Simulation summary

Crystal & Space group & Functional & Result \\
\hline
SrNi$_{5}$Si$_{3}$ & #63 & DFT-r2SCAN & bulk resistivity times mean free path along the axis where the product is largest 24.4 ×10⁻¹⁶ Ω m² \\
Sc8CO4N3 & R-3m & DFT-r2SCAN & bulk resistivity times mean free path along the axis where the product is largest 13.9 ×10⁻¹⁶ Ω m² \\
ScIrIn & P-62m & DFT-r2SCAN & bulk resistivity times mean free path along the axis where the product is largest 19.8 ×10⁻¹⁶ Ω m² \\
Ni2HfSi & P63/mmc & DFT-r2SCAN & bulk resistivity times mean free path along the axis where the product is largest 21.1 ×10⁻¹⁶ Ω m²; transport spin polarization P$_{t}$ 12 % \\
ZrTi$_{2}$Fe$_{9}$ & #166 & DFT-r2SCAN & bulk resistivity times mean free path along the axis where the product is largest 24.0 ×10⁻¹⁶ Ω m²; transport spin polarization P$_{t}$ 16 % \\
Mg2AgGa9 & P4/mmm & DFT-r2SCAN & bulk resistivity times mean free path along the axis where the product is largest 11.2 ×10⁻¹⁶ Ω m² \\
AgCuPSe4 & I-4 & r²SCAN+rVV10 & bulk resistivity times mean free path along the axis where the product is largest 32.4 ×10⁻¹⁶ Ω m² \\
ZrMnSb$_{2}$ & #164 & DFT-r2SCAN & bulk resistivity times mean free path along the axis where the product is largest 20.6 ×10⁻¹⁶ Ω m²; transport spin polarization P$_{t}$ 29 % \\